Simulation summary

Task: estimate the HSE06-D3(BJ)//r2SCAN+rVV10 result for the reaction Cl* + MoF6 → F* + MoF5Cl on (-111) facet of monoclinic HfO2 bearing 2.3 terminal and 6.9 bridging chlorine atoms per square nanometer (1.31 nm² cell) (remark: not checked against measurements; includes the strain of a crowded layer).
Answer: reaction energy before product desorption, relative to the separated reactants -0.35 eV, reaction energy including product desorption, relative to the separated reactants 0.16 eV and desorption energy E_des of the gas-phase product 0.51 eV

Q: What does transition-state theory on r2SCAN+rVV10 give for H2O adsorbed on a full inhibitor layer of ethanethiol (bound by EtSH → C2H5S* + ½ H2; 6.1 per nm²) on bare W(110) surface (1.48 nm² cell, gas at 10 Pa) (remark: this method missed its lab check on layers' densities and losses)?
A: The log10 of the equilibrium site occupancy (fraction of sites) by the intact molecule at 250 °C, neglecting reactions is -7.8.

Q: What does transition-state theory on rev-vdW-DF2//r2SCAN+rVV10 give for H2O adsorbed on a full inhibitor layer of butylphosphonic acid (bound by BuPO3H2 → PC4H10O3* + H*; 2.8 per nm²) on wurtzite CoO(0001) with 5.7 bridging OH per nm² (a model of native cobalt oxide) (1.40 nm² cell) (remark: r2SCAN+rVV10 missed its lab check on layers' densities and losses; includes a rearrangement of the surface; this method nearly closes the oxide's gap)?
A: The Arrhenius activation energy for molecular desorption (250 °C) is 0.41 eV, the log10 of the molecular desorption rate constant in s⁻¹ at 150 °C is 11.7 and the log10 of the molecular desorption rate constant in s⁻¹ at 250 °C is 12.6.

Q: What does HSE06-D3(BJ)//r2SCAN+rVV10 give for the reaction O-H* + Ru(tmm)(CO)3 → O-Ru(CO)3(tmm·H)* (Ru(tmm)(CO)3 = tricarbonyl(trimethylenemethane)ruthenium) at a full inhibitor layer of (dimethylamino)trimethylsilane (bound by SiMe3(NMe2) + H* → SiC3H9* + C2H7N; 2.3 per nm²) on hydroxylated rutile-type SnO2(110) with 4.7 μ1-OH and 4.7 μ2-OH per nm² (1.29 nm² cell) (remark: not checked against measurements; from a constrained structure, not a true saddle; other bonds change too; sensitive to the slab's thickness)?
A: The TS energy relative to separated reactants is 3.14 eV, the barrier height measured from the adsorbed state is 3.59 eV and the increase in TS energy caused by the inhibitor, relative to the uninhibited surface, each at its best site is 2.49 eV.

Q: What does RPBE//r2SCAN+rVV10 give for the reaction Mo(PhEt)2 → Mo(PhEt)* + PhEt (Mo(PhEt)2 = bis(ethylbenzene)molybdenum) on TiN(111) capped by 1 ML O in the next-layer N positions, with one in three O bearing H (1.62 nm² cell) (remark: r2SCAN+rVV10 missed its lab check on barriers; from a constrained structure, not a true saddle; its electronic state is in doubt)?
A: The barrier height measured from the adsorbed state is 3.85 eV and the TS energy relative to separated reactants is 4.16 eV.

Task: estimate the optB88-vdW//r2SCAN+rVV10 result for the reaction [C2H2N3]* + Ru(tmm)(CO)3 → [C2H2N3]Ru(tmm)(CO)2* + CO (Ru(tmm)(CO)3 = tricarbonyl(trimethylenemethane)ruthenium) at a full inhibitor layer of 1,2,4-triazole (bound by triazole → C2H2N3* + ½ H2; 5.4 per nm²) on bare Cu(111) (1.48 nm² cell) (remark: not checked against measurements).
Answer: reaction energy before product desorption, relative to the separated reactants -0.05 eV and reaction energy including product desorption, relative to the separated reactants 0.26 eV

Q: What does transition-state theory on rev-vdW-DF2//r2SCAN+rVV10 give for (cyclopentadienyl)tris(dimethylamido)hafnium adsorbed on hydroxylated hexagonal La2O3(0001) (10.0 OH/nm²) (1.20 nm² cell) (remark: not checked against measurements; includes a rearrangement of the surface; the slab has a lower form; the surface has many forms, and lower ones may exist)?
A: The log10 of the molecular desorption rate constant in s⁻¹ at 150 °C is 11.9.

Task: estimate the transition-state theory on rev-vdW-DF2//r2SCAN+rVV10 result for the reaction Mo(cht)(CO)3 → MoC10H8O3* (in which its C bonds to the surface's N; Mo(cht)(CO)3 = tricarbonyl(cycloheptatriene)molybdenum) on bare cubic TaN(100), distorted (1.54 nm² cell, gas at 10 Pa) (remark: this method missed its lab check on sticking probabilities; a structure isn't fully relaxed; its electronic state is in doubt; the adsorbed molecule has a nearly broken bond; the ideal slab's distortion is peculiar to this cell; the product can fall back, so it assumes a further step that takes 1 s; with estimated vibrations).
Answer: log10 of the site-normalised net rate (s⁻¹) at 150 °C, parallel reactions not considered -5.1, log10 of the site-normalised net rate (s⁻¹) at 250 °C, parallel reactions not considered -2.1, log10 of the site-normalised net rate (s⁻¹) at 350 °C, parallel reactions not considered -1.6 and log10 of the site-normalised net rate (s⁻¹) at 450 °C, parallel reactions not considered -1.4

Task: estimate the rev-vdW-DF2//r2SCAN+rVV10 result for tricarbonyl(trimethylenemethane)ruthenium adsorbed on a full inhibitor layer of phenol (bound by phenol + OH* → C6H5O* + H2O; 4.1 per nm²), less one molecule per cell, on a-SiO2 with a surface OH coverage of 4.1 per nm² (1.45 nm² cell) (remark: not checked against measurements; one patch of a glass that a learned potential made; the slab has a lower form).
Answer: molecular adsorption energy, E(surface + molecule) − E(surface) − E(molecule) -0.55 eV

Task: estimate the transition-state theory on rev-vdW-DF2//r2SCAN+rVV10 result for the reaction O-[C8H11O2Si]* + MoCl5 → O-MoCl4* + [C8H11O2Si]Cl at a full inhibitor layer of trimethoxy(phenyl)silane (bound by SiPh(OMe)3 + H* → SiC8H11O2* + CH4O; 1.8 per nm²) on a-Al2O3 with a surface OH coverage of 7.2 per nm² (1.11 nm² cell, gas at 10 Pa) (remark: not checked against measurements; a product has no bond to the surface, and might desorb; an unconfirmed saddle; one patch of a glass that a learned potential made; the slab has a lower form; with estimated vibrations).
Answer: log10 of the backward rate constant (s⁻¹) at 400 °C 5.0

Task: estimate the r2SCAN+rVV10 result for the reaction O-H* + Ru(EtCp)2 → O-Ru(EtCp)* + EtCpH (Ru(EtCp)2 = bis(ethylcyclopentadienyl)ruthenium) at a full inhibitor layer of acetylacetone (enol) (bound by Hacac + OH* → C5H7O2* + H2O; 2.5 per nm²), less one molecule per cell, on disordered RuO2 layer on Ru(0001), with 3.8 OH per nm² (a model of ruthenium's native oxide) (1.57 nm² cell) (remark: not checked against measurements; one patch of a glass that a learned potential made).
Answer: reaction energy before product desorption, relative to the separated reactants 0.47 eV

Q: What does optB88-vdW//r2SCAN+rVV10 give for the reaction Mo(PhEt)2 → Mo(PhEt)* + PhEt (Mo(PhEt)2 = bis(ethylbenzene)molybdenum) on OH/4H-SiC(0001) (one OH on every first-layer Si) (0.98 nm² cell) (remark: not checked against measurements; on the hexagonally stacked one of this polytype's two terraces; the path was followed in a higher electronic state)?
A: The reaction energy before product desorption, relative to the separated reactants is 0.14 eV and the desorption energy E_des of the gas-phase product is 0.88 eV.

Q: What does transition-state theory on r2SCAN+rVV10 give for the reaction [C3H4F3S]* + Ru(tmm)(CO)3 → [C3H4F3S]Ru(tmm)(CO)2* + CO (Ru(tmm)(CO)3 = tricarbonyl(trimethylenemethane)ruthenium) at a full inhibitor layer of CF3C2H4SH (bound by CF3C2H4SH → C3H4SF3* + ½ H2; 5.7 per nm²) on bare Ru(0001) surface (1.57 nm² cell, gas at 10 Pa) (remark: not checked against measurements; from a constrained structure, not a true saddle; its electronic state is in doubt; the final products' energy is unknown; with estimated vibrations)?
A: The log10 of the site-normalised net rate (s⁻¹) at 150 °C, parallel reactions not considered is -109.1, the log10 of the site-normalised net rate (s⁻¹) at 250 °C, parallel reactions not considered is -88.5 and the log10 of the site-normalised net rate (s⁻¹) at 350 °C, parallel reactions not considered is -74.5.

Q: What does r2SCAN+rVV10 give for the reaction MoOCl4 → MoOCl3* + Cl* (opening one of the surface's Si-Ge bonds) on Si0.5Ge0.5(100)-2×1 surface with one hydrogen atom bonded to each end of every dimer (1.22 nm² cell) (remark: one random arrangement of the alloy; other bonds change too)?
A: The r(Mo–Ge) for the bond formed, product structure is 2.58 Å and the r(Cl–Si) for the bond formed, product structure is 2.07 Å.

Q: What does r2SCAN+rVV10 give for the reaction Hf(MeCp)2Me(OMe) → C14H19HfO* + H* (by C-H scission; Hf(MeCp)2Me(OMe) = methoxo(methyl)bis(methylcyclopentadienyl)hafnium) on bare Pt(111) (1.07 nm² cell) (remark: its electronic state is in doubt)?
A: The Bader charge of the reacting C atom at the transition state is -0.25 e and the Bader charge of the reacting H atom at the transition state is 0.09 e.

Task: estimate the rev-vdW-DF2//r2SCAN+rVV10 result for H2 adsorbed on Cu2O(100) with 5.6 bridging OH per nm² (a model of copper's native oxide), carrying the product of O-H* + RuCpEt(CO)2 → O-RuEt(CO)2* + CpH (1.43 nm² cell) (remark: not checked against measurements; the precursor's own reaction is doubtful).
Answer: molecular adsorption energy, E(surface + molecule) − E(surface) − E(molecule) -0.06 eV